DFT results

Task: estimate the LAK on r²SCAN geometries result for an O atom (bonded to 3 Ga and 1 Zn; 3.19 Å from the defect) at an O vacancy holding one H (charge -1; as H on metal; the missing O was bonded to 2 In and 1 Zn; nearest metals In at 2.0 Å, In at 2.1 Å, Zn at 2.4 Å, Ga at 2.8 Å and Ga at 2.9 Å) in amorphous InGaZnO4 (remark: such values missed their lab check; a learned potential made the glass; metals trap two of the electrons, and in HSE06 such forms are almost never as stable as charge +1).
Answer: ¹⁷O quadrupole coupling constant (C_Q) 3.32 MHz